dissociative ionization of gas-phase WS2 by electron impact to give WS⁺ + S + 2e⁻ by B2GP-PLYP-D3(BJ)//ωB97X-D3(BJ) (remark: not checked against measurements; a ground state's spin is unsure; spin-contaminated) -> thermochemical threshold at 0 K 12.88 eV